First-principles data

crystal  symmetry  case  theory  remark  result
MgO  Fm3̄m, cubic  interstitial iron (Feᵢ), charge state +1, 3 unpaired electrons  HSE06  rough, as an atom is too loosely held to be harmonic  radial force constant for the shortest Fe–O contact (counting O atoms neighbouring Fe or its unrelaxed site) 21.7 eV/Å²; longitudinal force constant between Fe and each of the 2nd to 3rd nearest O atoms neighboring it or its starting site 9.7 eV/Å²; radial force constant for the shortest Fe–Mg contact (counting Mg atoms neighbouring Fe or its unrelaxed site) 14.3 eV/Å²; longitudinal force constant between Fe and each of the 2nd to 3rd nearest Mg atoms neighboring it or its starting site 9.1 eV/Å²; Fe–O bond-stretching force constant (4th closest O atom among the neighbours of Fe and of its original site) 0.4 eV/Å²
beta-Ga₂O₃  -  interstitial iron (Feᵢ), charge state +1, 3 unpaired electrons  HSE06  rough, as an atom is too loosely held to be harmonic  radial force constant of the shortest Fe–O pair 17.6 eV/Å²; Fe–O stretching force constant for the 2nd nearest O atom 7.6 eV/Å²; Fe–O stretching force constant for the 3rd nearest O atom 6.9 eV/Å²; radial force constant of the shortest Fe–Ga pair 6.6 eV/Å²